Computed values

thermal ALD of Co on Co(0001) from CoH(PF3)4, then H2O2, doses: 10 Pa for 2 s then 100 Pa for 10 s, with 5 s purges | a mean-field microkinetic model on RPBE//rev-vdW-DF2 (worse than guessing on published processes) (remark: this model missed its lab check; no growth of Co; that may be false, as this functional puts deposition too far uphill) | net Co atom uptake per ALD cycle at 100 °C 0.00 atoms/nm² | net Co atom uptake per ALD cycle at 200 °C 0.00 atoms/nm²
thermal ALD of CoSi2 with Co(iPr-dad)2 precursor followed by SiH3Cl co-reactant on CoSi2(110) (Co/Si termination), doses: 10 Pa for 2 s then 100 Pa for 10 s, with 5 s purges, iPr-dad: 1,4-diisopropyl-1,4-diazabutadiene | a mean-field microkinetic model on optB88-vdW//rev-vdW-DF2 (worse than guessing on published processes) (remark: this model missed its lab check; the model has no sink for the precursor's carbon, so any that stays limits growth; saturation is unsure, as dense layers rebuild the surface; no growth of CoSi2, with solid Si3N4 favoured; that may be false, as this functional puts deposition too far uphill) | net Co atom uptake per ALD cycle at 100 °C 0.00 atoms/nm² | net Si atom uptake per ALD cycle at 100 °C 0.00 atoms/nm²